Compound & Space group & System & Theory & Result \\
\hline
GaAlP2 & P3m1 & uniaxial strain ∥ [11-20]: +1% & LDA & E_strain 0.803 meV/atom; uniaxial stress (tension positive) 1.317 GPa \\
SrZnC2O6 & R-3 & (10-10)-plane biaxial strain: +1.5% & PBEsol & E_strain 1.919 meV/atom; ⟨σ∥⟩ (tension positive) 1.768 GPa \\